Simulation summary

Formula, Symmetry, Case, Method, Remark, Result
CuAl2, #140, Re(Al), RPBE + defect scattering theory, not checked against measurements, direction-averaged residual resistivity per atomic percent in the dilute limit 18.1 μΩ cm per at.%
clean β-Si3N4(10-10) slab, -, "reacted AlMe2Cl (split into CH3Al (on N), CH3 (on Si) and Cl (on Si)), at a coverage of 0.76/nm²", r2SCAN on r2SCAN+rVV10 geometries, other products may be lower, ΔE_vac relative to the adsorbate-free surface -0.49 eV